First-principles data

- TaRu3 (No. 166): DFT-r2SCAN Ta 5d projected DOS at the Fermi level (states/eV per Ta atom) 0.55, Ru 4d projected DOS at the Fermi level (states/eV per Ru atom) 1.13
- Zr3CoIr2Al3 (P-62m): DFT-r2SCAN Zr 4d projected DOS at the Fermi level (states/eV per Zr atom) 0.48, Co 3d projected DOS at the Fermi level (states/eV per Co atom) 0.65, Ir 5d projected DOS at the Fermi level (states/eV per Ir atom) 0.27, Al 3p projected DOS at the Fermi level (states/eV per Al atom) 0.29